| Crystal | Symmetry | System | Theory | Remark | Result |
|---|---|---|---|---|---|
| SnMg2SiP4 | No. 82 | - | r²SCAN | signs depend on the cell's orientation | second-harmonic coefficient (d14) -47.2 pm/V; second-harmonic coefficient (d31) -14.6 pm/V |
| lithium yttrium molybdate | No. 2 | - | r²SCAN | - | strongest infrared line 671 cm-1; strongest infrared line's intensity 1583 km/mol; total infrared intensity 9279 km/mol; highest polar longitudinal frequency 991 cm-1 |
| Ir2TaScSb2 | No. 31 | hole-type charge carriers | HSE06+SOC | - | Seebeck coefficient at 900 K (doping 1e+18 per cm³) 606 μV/K; Seebeck coefficient at 900 K (doping 1e+19 per cm³) 418 μV/K; Seebeck coefficient at 900 K (doping 1e+20 per cm³) 226 μV/K; Seebeck coefficient at 900 K (doping 1e+21 per cm³) 88 μV/K |
| NbRhO4 | No. 13 | - | r²SCAN | - | highest phonon frequency 783 cm-1; mean phonon frequency 390 cm-1; Debye temperature of the mean phonon frequency 748 K; widest phonon gap 0 cm-1; zero point energy 72.5 meV/atom; isochoric specific heat at 298 K 0.424 J/(g K) |